1. F at the Σ7 symmetric tilt GB with (321) boundary plane and [-111] rotation axis in fcc Ir, one solute atom per 0.83 nm²: r²SCAN (remark: only its sign was checked against measurements) effect of solute on work of separation, per solute atom, Rice-Wang (positive = cohesion-enhancing, negative = embrittling), without solute rearrangement to other surface sites -2.53 eV, W_sep(segregated) − W_sep(clean), as-cleaved solute position -0.49 J/m²
2. In-Ga-Zn oxide (amorphous, 3:1:2 metal atomic ratio), Zn atom (bonded to 4 O; 3.67 Å from the defect) at an O vacancy (charge +2; the missing O was bonded to 2 In and 2 Zn; nearest metals Zn at 1.9 Å, In at 2.2 Å, In at 2.3 Å, Zn at 2.5 Å and In at 3.6 Å): LAK on r2SCAN geometries (remark: such values missed their lab check; a learned potential made the glass) nuclear quadrupole coupling constant C_Q of ⁶⁷Zn -14.4 MHz
3. substitutional F at the O site in an amorphous HfO2 stack between Ti3AlC(001) electrodes, 8.6 Å from the electrode's outer plane at interface 1, in the amorphous HfO2, at a site bonded to 3 Hf, 7.2×10¹³ per cm²: r²SCAN (remark: one site in one model; includes a wider rearrangement of the stack; not checked against measurements) E_form (E_F = electrode Fermi level, μ referenced to molecular F2 and O2) 0.39 eV
4. gas-phase dissociative ionization e⁻ + GaH2Ph → GaHPh⁺ + H + 2 e⁻: r2SCAN-D4//ωB97X-D3(BJ) (remark: not checked against measurements) thermochemical reaction threshold ΔE(0 K) 9.70 eV
5. macedonite (O3PbTi), Cu_{Ti} defect: r2SCAN with HSE06 band edges (remark: such peaks were too low in GaN; this method missed its lab check on levels) free-to-bound emission peak (radiative hole capture, initial q = -3) 1.24 eV
6. In-Ga-Zn oxide (amorphous, 5:1:3 metal atomic ratio), In atom (bonded to 5 O at 2.02 to 2.20 Å), defect-free, quenched sample 3: HSE06 on r2SCAN geometries (remark: such values missed their lab check, which had only other elements; a learned potential made the glass) C_Q(¹¹⁵In) -181 MHz
7. OH-covered monoclinic HfO2(-111) (2.3 terminal OH nm⁻², 2.3 bridging OH nm⁻²), loss peak (mostly the O-H stretch of OH bonded to two Hf) in the infrared difference spectrum (after less before, reacting groups only, field normal to the surface, 20 cm-1 line width) of the step O-H* + O-HfCl3* → (O)2HfCl2* + HCl (earlier: HfCl4 binds at O-H and loses Cl as HCl), 1.3 nm² cell: r2SCAN+rVV10 (remark: not checked against measurements; the product may have lower forms) magnitude of the negative IR difference peak per cell, as the intensity of one line of equal height 1.9 km/mol
8. aqueous cleavage of the In-O bond of In(OH)2(H2O)-OSi(OH)3 (a cluster model of a silicate of In) by acid hydrolysis with H3O⁺, 3 further explicit waters, etchant at 1 mol/L, hydrolysis: ωB97M-V/SMD//B3LYP-D4 (remark: this method missed its lab check; the metal has fewer neighbors than in many solids, so may react far more easily than its film; the metal may hold too few waters; ωB97M-V's barriers on metals are below measured ones; forms with a further bridge, which can be much lower, were left out) gas-phase electronic component of the free-energy barrier at 25 °C 40.7 kJ mol⁻¹, implicit-solvent correction to the activation free energy at 25 °C 1.6 kJ mol⁻¹, ZPE part of the Gibbs barrier (25 °C) -2.6 kJ mol⁻¹, thermal enthalpy component of the free energy barrier at 25 °C -3.1 kJ mol⁻¹, ΔG‡ − ΔH‡ at 25 °C (entropic term, −TΔS‡) 5.7 kJ mol⁻¹
9. Nb5N6 (P63/mcm), r2SCAN structure: PBEsol + Boltzmann transport with a constant relaxation time (remark: the same calculation in r2SCAN missed its lab check on Hall coefficients for a constant mean free path; a component's sign depends on the scattering that is assumed) ordinary R_H (B ∥ a, B → 0, 295 K) -7.18 ×10⁻¹⁰ m³/C, low-field ordinary R_H (295 K, H ∥ c) -2.85 ×10⁻¹⁰ m³/C, ordinary ⟨R_H⟩ (295 K, B → 0, orientation average) -5.74 ×10⁻¹⁰ m³/C
10. polar orthorhombic ZrO2 (space group Pca2_1) with 12.5% of the cations replaced by Ta and 6.25% of the anions replaced by N, stress-free, one quasi-random Zr28Ta4O60N4 cell: r2SCAN+rVV10 mean atomic charge of Ta from Bader analysis 2.94 e, mean atomic charge of Zr from Bader analysis 2.68 e, mean atomic charge of O from Bader analysis -1.34 e, mean atomic charge of N from Bader analysis -1.62 e
11. Al(acac)3 adsorbed on α-cristobalite SiO2(101) with 4.9 single silanols per nm², coverage 0.61 per nm², intact: rev-vdW-DF2//r2SCAN+rVV10 (remark: the same calculation in r2SCAN+rVV10 missed its lab check) adsorption energy E_ads (negative = exothermic) -1.30 eV
12. the aqueous cleavage of the Si-O bond of Si(OH)3-OSiH3 (a cluster model of SiO2) by acetic acid, 3 further explicit waters, etchant at 1 mol/L, associative path: ωB97M-V/SMD//B3LYP-D4 (remark: this method missed its lab check; in ωB97M-V/SMD it lies below a neighboring minimum, so is no barrier from that side) ΔG‡ of the second TS (Si–O scission with H transfer, 25 °C) measured from the separated reactants 71.9 kJ mol⁻¹
13. TiSi2 (Cmcm), 0.2 at.% excess Ti: PBEsol + transition-state theory with r2SCAN vibrations (remark: the same calculation in r2SCAN missed its lab check on diffusion in compounds; leaves out a mechanism that could be faster; a lower path may exist) activation energy for net-transport (not tracer) diffusion of Ti along the b axis at 300 °C 6.03 eV, log10 of the mass-transport (non-tracer) diffusion coefficient of Ti along the b axis in cm²/s at 100 °C -77.9, log10 of the mass-transport (non-tracer) diffusion coefficient of Ti along the b axis in cm²/s at 300 °C -49.5, log10 of the mass-transport (non-tracer) diffusion coefficient of Ti along the b axis in cm²/s at 400 °C -41.6
14. inward diffusion of P at the Si-terminated tetragonal MoSi2(112) surface, 1.2 P atoms/nm², from its most stable site on the surface to that up to 2.15 Å deep: rev-vdW-DF2 (remark: not checked against measurements; the saddle leads to a state with a displaced host atom) frequency prefactor evaluated at 300 °C 4.8e+12 s⁻¹
15. gaseous Mn(dmp)2, dmp: 3-dimethylaminopropyl: PBE0-D3(BJ) d(Mn-C), centre to ligand 2.128 Å, d(Mn-N), centre to ligand 2.325 Å, IAO net atomic charge on the central manganese atom 1.19 e, central-atom Mn charge from Bader charge analysis 1.19 e
16. gas-phase ligand exchange Ir(CH2CHCHCH2)Cp + AlH3 → IrH(CH2CHCHCH2) + AlH2Cp: PBE0-D3(BJ)//ωB97X-D3(BJ) (remark: not checked against measurements) enthalpy of reaction at 298 K 155.9 kJ mol⁻¹
17. low-density a-InGaZnO4 (ρ = 5.53 g/cm³), O atom (bonded to 2 In and 2 Ga; 3.66 Å from the defect) at an O vacancy (charge +2; the missing O was bonded to 2 In and 1 Zn; nearest metals In at 2.2 Å, In at 2.4 Å, Zn at 2.6 Å, Zn at 3.7 Å and Zn at 3.7 Å): HSE06 on r2SCAN geometries (remark: such values missed their lab check; a learned potential made the glass) oxygen-17 quadrupolar coupling C_Q 1.66 MHz
18. reaction Mo((CH3)3CNH)((CH3)3CN)(NH)* + H* → Mo((CH3)3CN)(NH)* + (CH3)3CNH2* on Mo/N-terminated β-Mo2N(001): harmonic transition-state theory on rev-vdW-DF2 (remark: this method missed its lab check on barriers) log10 of the forward rate constant in s⁻¹ at 200 °C, per site at unit coverages -6.3, log10 of the forward rate constant in s⁻¹ at 300 °C, per site at unit coverages -2.9, log10 of the forward rate constant in s⁻¹ at 400 °C, per site at unit coverages -0.5
19. Nb3Sb (Pm-3n), r2SCAN structure: LAK + Boltzmann transport with a constant relaxation time (remark: the same calculation in r2SCAN missed its lab check on Hall coefficients for a constant mean free path; the mean Hall coefficient's sign depends on the scattering that is assumed) 295 K ordinary Hall coeff. (low field, − for electrons, + for holes) 0.288 ×10⁻¹⁰ m³/C
20. gaseous Fe(C2H4)(CO)3⁺, cation of: tricarbonyl(ethylene)iron: ωB97M-V//ωB97X-D3(BJ) (remark: a ground state's spin is unsure) spin multiplicity of the ground state 4
21. PtAl2 (Fm-3m), fluorite-type structure, in tension along [100], other stresses relaxed: r²SCAN (remark: past the first instability in r2SCAN) true stress in tension at 10% strain 8.22 GPa, true stress in tension at 12.5% strain 9.94 GPa, true stress in tension at 15% strain 12.0 GPa, true stress in tension at 17.5% strain 14.0 GPa, true stress in tension at 20% strain 16.3 GPa, true stress in tension at 22.5% strain 18.7 GPa
22. the gas-phase dissociation Sb(NH2)3⁺ → Sb(NH2)2⁺ + NH2: ωB97M-V//ωB97X-D3(BJ) (remark: not checked against measurements) dissociation energy at 0 K 1.17 eV
23. Al(C2H5)Cl2 adsorbed on Al-terminated RuAl(100): r2SCAN+rVV10//rev-vdW-DF2 (remark: the same calculation in rev-vdW-DF2 missed its lab check on binding energies) ΔG of adsorption at 200 °C and a pressure of 10 Pa, harmonic adsorbate model -0.98 eV, ΔG of adsorption at 300 °C and a pressure of 10 Pa, harmonic adsorbate model -0.70 eV, ΔG of adsorption at 400 °C and a pressure of 10 Pa, harmonic adsorbate model -0.42 eV
24. W-for-Ti substitution at the (100) 180° domain wall of tetragonal PbTiO3, with a and b clamped to SrTiO3, charge +2, defect at (0.5, 0.5, 0.5) of the non-polar parent's cell, one defect per 65 Å² of wall: HSE06 on r2SCAN+rVV10 geometries (remark: not checked against measurements; uncorrected for its images' field, which can attract the wall) defect-to-DW binding energy (positive means attraction) 0.047 eV, magnitude of ΔE between the domains on either side of the wall 0.002 eV
25. N on O's site in amorphous Ga-Zn oxide (Ga:Zn = 2:1), at an O site originally bonded to Ga at 1.83 Å, Ga at 1.94 Å, Zn at 2.09 Å, Fermi level at the conduction band minimum, against ½N2 and ½O2: HSE06 (relaxed in HSE06) (remark: a learned potential made the glass; not checked against measurements, and a related check on crystals missed; one site in one model; includes a lasting rearrangement of the glass) energy required to form the defect in charge state +1 6.59 eV
26. hexagonal Ti (P63/mmc), random distribution of interstitial hydrogen, 12.0 per 100 lattice sites: GGA-PBEsol atomic RMSD from ideal lattice sites 0.06 Å, largest principal strain against the perfect crystal at equal volume (in any cell, uncertain by up to 2 points) 1.3 %, average number of Ti neighbors per interstitial atom 6
27. Cd-for-Ga substitution in a freestanding monolayer of GaS: rev-vdW-DF2 (remark: not checked against measurements) formation energy when neutral (from hcp Cd and solid Ga) 1.39 eV
28. Al–O bond cleavage in Al(OH)2(H2O)-OAl(OH)2(H2O) (a cluster model of Al2O3) by HBr in aqueous solution, 3 further explicit waters, etchant at 1 mol/L, its parts already together, direct path with no adduct: r2SCAN-D4/SMD//B3LYP-D4 (remark: this method missed its lab check; the change with temperature is unreliable; the metal has fewer neighbors than in many solids, so may react far more easily than its film; the metal may hold too few waters; ωB97M-V's barriers on metals are below measured ones; forms with a further bridge, which can be much lower, were left out) log10 of the per-bond transition state theory rate in s⁻¹ at 80 °C with 1 M preformed etchant complex 5.1
29. bulk NiF2 crystal (P42/mnm), etch reaction NiF2(s) + HCl(g) → NiFCl(g) + HF(g): ωB97M-V//r2SCAN+rVV10 (remark: only r2SCAN+rVV10 has a lab check's verdict) overall energy of reaction per atom etched 2.95 eV
30. 3-atom Ni cluster on bare NiSi(010), in the setting Pnma, whose b is the shortest axis, lowest form found, including any reaction with the surface: r2SCAN+rVV10 (remark: may include a change of the surface itself; it reacts with the surface, and a lower structure may well be missing; the thin slab distorts; the surface is metastable, as it has a lower form) r_min(Ni-Ni) within the cluster 2.57 Å, shortest bond length to surface Si 2.22 Å, cluster net charge from Bader analysis -0.90 e, sum of the Hirshfeld spin moments of the cluster atoms 0.0 Bohr magnetons, cluster/support interaction energy with the isolated cluster kept at its adsorbed geometry (positive for attraction) 13.58 eV
31. an isolated pair of neutral B and Tl atoms, lowest electronic state found, relative to the separate atoms: scalar-relativistic Hartree-Fock (remark: not checked against measurements; lacks spin-orbit coupling, which matters here) interaction potential at an internuclear distance of 0.8 Å 139.1 eV, interaction potential at an internuclear distance of 0.9 Å 86.60 eV, interaction potential at an internuclear distance of 1 Å 55.56 eV, interaction potential at an internuclear distance of 1.1 Å 36.45 eV, interaction potential at an internuclear distance of 1.2 Å 24.22 eV, interaction potential at an internuclear distance of 1.3 Å 16.13 eV
32. a single Ge adatom on Ru(0001): GGA-PBEsol (remark: the same calculation in r2SCAN+rVV10 missed its lab check on barriers) minimum activation energy for surface diffusion by hopping 0.226 eV